Within GGA-PBEsol, Tl2LiMnH6 [P-3m1] (on the lattice of Cs2LiMnH6) is found to have a ⟨d_NN⟩ of 1.900 Å and an average Tl-site bond length (18 nearest neighbors) of 3.362 Å.

D022 NbAl3 [I4/mmm] (+1.5% shear strain between [100] and [001]) was studied in r²SCAN, where its ⟨d_NN⟩ equals 2.709 Å, its shortest Al–neighbor distance in the first coordination shell equals 2.708 Å and its longest Al–neighbour distance in the first coordination sphere equals 2.900 Å.

Zr5Se8 [R-3m] (on the lattice of Zr5S8) was studied in r²SCAN, where its ⟨d_NN⟩ equals 2.607 Å and its mean first-shell distance ⟨R⟩ for the Se site equals 2.642 Å.

Ga6AsBi5 [C222] (on the lattice of Ga6AsSb5) was studied in r²SCAN, where its ⟨d_NN⟩ equals 2.567 Å and its average Bi-site bond length (4 nearest neighbors) equals 2.662 Å.

Within r²SCAN, Ba4Ca2SnGeTe8 [C2/m] (+4.5% shear strain between [001] and [010]) is found to have a ⟨d_NN⟩ of 3.211 Å, a shortest Ca–neighbor distance in the first coordination shell of 3.151 Å and a longest Ca–neighbour distance in the first coordination sphere of 3.321 Å.

Ag5Au3 [#123] (keeping the Ag5Cu3 lattice) was studied in r²SCAN, where its ⟨d_NN⟩ equals 2.729 Å and its mean first-shell distance ⟨R⟩ for the Au site equals 2.844 Å.

An atomically thin sheet of ordered SnSe0.5Te0.5 was studied in GGA-PBEsol, where its ⟨d_NN⟩ equals 2.791 Å, its thickness excluding van der Waals radii equals 2.916 Å, its a-axis lattice constant equals 4.341 Å, its unit cell dimension b equals 4.423 Å and its mean first-shell distance ⟨R⟩ for the Sn site equals 2.846 Å.

Within r²SCAN, calcium hexafluorotitanate [#225] (keeping the CaWF6 lattice) is found to have a ⟨d_NN⟩ of 1.946 Å and an average Ti-site bond length (6 nearest neighbors) of 1.891 Å.

Within r²SCAN, AgAl2S4 [#111] ((001) biaxial strain, ε_∥ = +1.5%, ε_⊥ = 0) is found to have a ⟨d_NN⟩ of 2.310 Å, a shortest Ag–neighbor distance in the first coordination shell of 2.525 Å and a longest Ag–neighbour distance in the first coordination sphere of 2.525 Å.

Ba2RhPdSn4 [Amm2] (+3% biaxial strain in the (100) plane, other dimensions held) was studied in r²SCAN, where its ⟨d_NN⟩ equals 2.979 Å, its shortest Pd–neighbor distance in the first coordination shell equals 2.813 Å and its longest Pd–neighbour distance in the first coordination sphere equals 2.821 Å.

Within r²SCAN, Mo8Cr [#139] ((001) biaxial strain, ε_∥ = +2%, ε_⊥ = 0) is found to have a ⟨d_NN⟩ of 2.714 Å, a shortest Mo–neighbor distance in the first coordination shell of 2.705 Å and a longest Mo–neighbour distance in the first coordination sphere of 3.211 Å.

Within HSE06, monoclinic Ba2BiTaO6 ((010) biaxial strain, ε_∥ = +3%, ε_⊥ = 0) is found to have a ⟨d_NN⟩ of 2.212 Å, a shortest Ba–neighbor distance in the first coordination shell of 2.818 Å and a longest Ba–neighbour distance in the first coordination sphere of 2.953 Å.